First-principles data

Compound	Space group	Theory	Result
ordered CrTeBr0.5Cl0.5	Pmm2	r²SCAN+rVV10	mean net atomic charge of Cr from Bader analysis 1.18 e; mean net atomic charge of Te from Bader analysis -0.56 e; mean net atomic charge of Br from Bader analysis -0.57 e; mean net atomic charge of Cl from Bader analysis -0.66 e
SrRhIrP2	I-4m2	r2SCAN	average volume of strontium atoms by Bader partitioning 18.7 Å^3; average volume of rhodium atoms by Bader partitioning 16.4 Å^3; average volume of iridium atoms by Bader partitioning 19.3 Å^3; average volume of phosphorus atoms by Bader partitioning 19.2 Å^3
Cs4Fe2O5	C2/c	r²SCAN+U	average volume of cesium atoms by Bader partitioning 34.0 Å^3; average volume of iron atoms by Bader partitioning 10.2 Å^3; average volume of oxygen atoms by Bader partitioning 17.9 Å^3
KLiTeI6	P312	r²SCAN+rVV10	me* 1.10 m0
ordered NaMgSb0.5P0.5	P4mm	r2SCAN	splitting of the top two valence bands 0.00 eV
Zr2Ti3Si4	P21/c	r2SCAN	first-neighbor distance r(Si–Si) 2.41 Å; shortest Ti–Si bond length 2.51 Å; shortest Zr–Si bond length 2.72 Å
ScSnH	P-6m2	r2SCAN	electric field gradient Vzz at H -0.75 ×10²¹ V/m²; asymmetry parameter of the electric field gradient at H 0.00; magnitude of CQ(H) 0.052 MHz; highest ν_NQR(H) 0.039 MHz
La4CuMn3O12	P-1	r²SCAN+U	shortest Mn–O bond length 1.89 Å; shortest Cu–O bond length 1.99 Å; shortest La–O bond length 2.40 Å
PdPtBi	C2/m	r2SCAN	ΔHf -0.19 eV/atom
BaBi6O4(AsO4)4	P-1	r2SCAN	ΔHf -1.57 eV/atom
LaScF6	Fm-3m	r2SCAN	calculated energy gap 7.58 eV
HfZr5Pd6	C2/m	r2SCAN	shortest Hf–Pd bond length 2.69 Å; shortest Zr–Pd bond length 2.79 Å; first-neighbor distance r(Zr–Zr) 2.95 Å